DFT results

Nb2WS4Se2 (Cm), sheet, 1 layer
functional: BEEF-vdW
formation energy: -0.85 eV per atom